First-principles data

crystal, space group, method, atomic volume [Å³ per atom]
ZnIn2, I4/mcm, DFT-PBEsol, 21.6